Crystal; Space group; Case; experiment; Functional; Calculated smallest direct gap [eV]
MgZn4S3Se2; R3m; -; -; DFT-HSE06; 2.726
aluminium nitride; -; -2.4% biaxial strain in the (11-20) plane, other dimensions held; unstrained AlN (2H, P63mc): band gap = 6.2 eV (300 K); DFT-r2SCAN; 5.307
AgInSnTe3Se; P1; -; -; WC; 0.322
GeSnS4; I-4; -; -; DFT-r2SCAN; 2.614
Hf3TiS8; C2/m; -; -; DFT-HSE06; 0.945
Y2W2O9 (yttrium tungsten oxide); P-1; on the lattice of La2W2O9; -; r2SCANh; 4.232
HgZn2S2Se; Imm2; -; -; M11; 6.195
Sc2S2O6ClF; Pm; -; -; DFT-HSE06; 5.558
BeZnTe2 (beryllium zinc telluride); R3m; +4.5% biaxial strain in the (0001) plane, other dimensions held; -; DFT-HSE06; 2.507
YCuOS; R-3m; -; -; DFT-PBEsol; 1.767
K2MgZrS4 (potassium magnesium zirconium sulfide); P2/m; -; -; GW (G₀W₀@HSE06); 2.904
BaCa3Te4 (barium calcium telluride); P4/mmm; -; -; PBE0+SOC; 2.557